Computed values

* MoWO6 [P4mm], neutral F interstitial, 32-atom cell: DFT (r2SCAN) maximum host-atom displacement Δr_max 0.246 angstrom
* rutile manganese dioxide, neutral O self-interstitial, 24 atoms per supercell: DFT-PBEsol maximum host-atom displacement Δr_max 0.347 angstrom
* VMn2Al5 [#139], neutral interstitial H atom, 32 atoms per supercell: DFT (r2SCAN) (remark: doubtful) maximum host-atom displacement Δr_max 0.125 angstrom
* Ga3Al2N2P3 [#119], neutral interstitial Li atom, 50 atoms per supercell: DFT (r2SCAN) maximum host-atom displacement Δr_max 0.155 angstrom
* Ba3Nb2S7 [I4/mmm], neutral S interstitial, 24-atom cell: DFT (r2SCAN) maximum host-atom displacement Δr_max 1.755 angstrom
* Sr2NiPoO6 [#12], neutral vacancy on the O sublattice (5-fold site), 30 atoms per supercell: DFT (r2SCAN) maximum host-atom displacement Δr_max 0.327 angstrom
* Fr2Ni3S4 [#69], neutral Fr self-interstitial, 36 atoms per supercell: DFT (r2SCAN) maximum host-atom displacement Δr_max 0.351 angstrom
* PbGe3 [#115], neutral Pb self-interstitial, 32 atoms per supercell: DFT-PBEsol maximum host-atom displacement Δr_max 2.880 angstrom
* Ca2Pt3AlGe4 [#115], neutral Ca self-interstitial, 30 atoms per supercell: DFT (r2SCAN) maximum host-atom displacement Δr_max 1.308 angstrom
* In6AlAs6Sb [#160], neutral interstitial H atom, 42 atoms per supercell: DFT (r2SCAN) maximum host-atom displacement Δr_max 0.565 angstrom
* YPdAl [#62], neutral Al self-interstitial, 24 atoms per supercell: DFT (r2SCAN) maximum host-atom displacement Δr_max 0.725 angstrom
* Nb2SSe3 [P-6m2], neutral N interstitial, 36-atom cell: r²SCAN+D3(BJ) maximum host-atom displacement Δr_max 0.722 angstrom
* strontium tellurate [#88], neutral interstitial H atom, 24 atoms per supercell: hybrid DFT (HSE06) maximum host-atom displacement Δr_max 0.623 angstrom
* rock-salt ZrN [Fm-3m], neutral H interstitial, 32-atom cell: DFT (r2SCAN) maximum host-atom displacement Δr_max 0.141 angstrom
* CaZrTi2O7 [#5], neutral vacancy on the O sublattice (site 4 of 4), 33 atoms per supercell: hybrid DFT (HSE06) maximum host-atom displacement Δr_max 0.235 angstrom
* Pb3SSe2 [#2], neutral Pb self-interstitial, 24 atoms per supercell: DFT (r2SCAN) maximum host-atom displacement Δr_max 2.213 angstrom
* CuNiIrS4 [Imma], neutral Cu interstitial, 28-atom cell: DFT-PBEsol maximum host-atom displacement Δr_max 0.238 angstrom
* ZrTi2Fe3 [#123], neutral vacancy on the Fe sublattice (next to 6 Fe, 4 Ti and 4 Zr), 54 atoms per supercell: DFT (r2SCAN) maximum host-atom displacement Δr_max 0.062 angstrom
* Ba5SnS6 [#12], neutral interstitial Ar atom, 36 atoms per supercell: hybrid DFT (HSE06) maximum host-atom displacement Δr_max 0.413 angstrom
* Pt5S5Se3Te2 [P3m1], neutral H interstitial, 45-atom cell: r²SCAN+D3(BJ) maximum host-atom displacement Δr_max 0.493 angstrom
* NbMoS2Se2 [Pmm2], neutral O interstitial, 24-atom cell: r²SCAN+D3(BJ) maximum host-atom displacement Δr_max 0.294 angstrom
* Rh3IrGe4 [#6], neutral interstitial C atom, 32 atoms per supercell: DFT (r2SCAN) maximum host-atom displacement Δr_max 0.407 angstrom
* Y4CNO2 [I4/mmm], neutral N interstitial, 32-atom cell: DFT (r2SCAN) maximum host-atom displacement Δr_max 0.607 angstrom
* Sc6RhTe2 [#157], neutral Rh-on-Sc antisite (14-fold site), 27 atoms per supercell: DFT (r2SCAN) maximum host-atom displacement Δr_max 0.302 angstrom